Task: estimate the DFT (r2SCAN) result for a neutral vacant yttrium site in orthorhombic Fe1 Ga1 Y1 (Imma, No. 74).
Answer: M_tot(with vacancy) − M_tot(pristine) 0.20 μ_B

Q: What does r2SCAN+rVV10 give for a neutral Zr vacancy in ZrCl4 (Pca21)?
A: The M_tot(with vacancy) − M_tot(pristine) is 0.00 μ_B.

Task: estimate the DFT (r2SCAN) result for a neutral vacant iron site in monoclinic Ba1 Ca1 Fe1 N2 (C2/m, No. 12).
Answer: M_tot(with vacancy) − M_tot(pristine) 2 μ_B

Task: estimate the DFT (r2SCAN) result for a neutral vacant nitrogen site in triclinic Ga3 N5 Sr3 (P-1, No. 2).
Answer: M_tot(with vacancy) − M_tot(pristine) 1 μ_B

Q: What does r2SCAN+rVV10 give for a neutral vacant selenium site in triclinic Se3 Si1 Tl2 (P-1, No. 2)?
A: The M_tot(with vacancy) − M_tot(pristine) is 0.00 μ_B.

Q: What does DFT (r2SCAN) give for a neutral vacant nitrogen site in hexagonal Lu1 N2 W1 (P63/mmc, No. 194)?
A: The M_tot(with vacancy) − M_tot(pristine) is 0.00 μ_B.

Task: estimate the r2SCAN+U result for a neutral vacant manganese site in monoclinic Mn1 O11 P3 Sr2 (P21/c, No. 14).
Answer: M_tot(with vacancy) − M_tot(pristine) -7 μ_B

Q: What does r2SCAN+rVV10 give for a neutral vacant tellurium site in tetragonal Ag1 Cu2 Sb1 Te4 (I-42m, No. 121)?
A: The M_tot(with vacancy) − M_tot(pristine) is 0.00 μ_B.

Q: What does DFT (r2SCAN) give for a neutral vacant oxygen site in cubic Eu1 Mn7 O12 (Im-3, No. 204)?
A: The M_tot(with vacancy) − M_tot(pristine) is 2.01 μ_B.

Task: estimate the DFT (r2SCAN) result for a neutral vacant gallium site in hexagonal Ga2 La1 Pt3 (P6/mmm, No. 191).
Answer: M_tot(with vacancy) − M_tot(pristine) 0.00 μ_B

Q: What does DFT (r2SCAN) give for a neutral vacant nitrogen site in orthorhombic Ga1 N1 V3 (Cmcm, No. 63)?
A: The M_tot(with vacancy) − M_tot(pristine) is 0.00 μ_B.

Task: estimate the r2SCAN+rVV10 result for a neutral vacant selenium site in monoclinic As1 Ga3 Se1 Te2 (Cm, No. 8).
Answer: M_tot(with vacancy) − M_tot(pristine) 0.00 μ_B

Task: estimate the DFT (r2SCAN) result for a neutral vacant oxygen site in tetragonal Ca2 Ge7 O16 (P-4b2, No. 117).
Answer: M_tot(with vacancy) − M_tot(pristine) 0.00 μ_B

Task: estimate the r2SCAN+U result for a neutral vacant oxygen site in trigonal Ge1 Ni1 O6 Te1 (P-31c, No. 163).
Answer: M_tot(with vacancy) − M_tot(pristine) 0.00 μ_B

Q: What does DFT (r2SCAN) give for a neutral vacant lithium site in hexagonal Li2O2 (P63/mmc, No. 194)?
A: The M_tot(with vacancy) − M_tot(pristine) is 1 μ_B.

Q: What does DFT (r2SCAN) give for a neutral vacant oxygen site in rhombohedral In1 O6 Y3 (R-3, No. 148)?
A: The M_tot(with vacancy) − M_tot(pristine) is 0.00 μ_B.

Task: estimate the r2SCAN+rVV10 result for a neutral vacant zirconium site in trigonal Cl7 Te1 Zr3 (P3m1, No. 156).
Answer: M_tot(with vacancy) − M_tot(pristine) -4 μ_B

Q: What does r2SCAN+rVV10 give for a neutral S vacancy in KAgZrS3 (Cmcm)?
A: The M_tot(with vacancy) − M_tot(pristine) is 0.00 μ_B.

Task: estimate the DFT (PBEsol) result for a neutral Pd vacancy in Pd2In (Pnma).
Answer: M_tot(with vacancy) − M_tot(pristine) 0.00 μ_B

Q: What does r2SCAN+U give for a neutral vacant chromium site in quadruple perovskite LaCu3Cr4O12?
A: The M_tot(with vacancy) − M_tot(pristine) is 0.00 μ_B.

Q: What does DFT (r2SCAN) give for a neutral vacant sulfur site in trigonal S28 Si5 Y12 (P3, No. 143)?
A: The M_tot(with vacancy) − M_tot(pristine) is 0.00 μ_B.

Task: estimate the r2SCAN+rVV10 result for a neutral vacant indium site in monoclinic In2 Sc3 Se6 (C2/m, No. 12).
Answer: M_tot(with vacancy) − M_tot(pristine) 0.00 μ_B

Q: What does r2SCAN+rVV10 give for a neutral Y vacancy in LiYS2 (R-3m)?
A: The M_tot(with vacancy) − M_tot(pristine) is 1 μ_B.

Q: What does hybrid DFT (HSE06) give for a neutral O vacancy in GeSiO4 (Cmcm)?
A: The M_tot(with vacancy) − M_tot(pristine) is 0.00 μ_B.